Calculations on rock salt CTa (100) with r2SCAN yield a r²SCAN adsorption energy E_ads of molecularly adsorbed H2 of -0.09 eV.
With r2SCAN, we obtain for Al20NiO48Y11 in F222 a V/N of 11 Å^3/atom.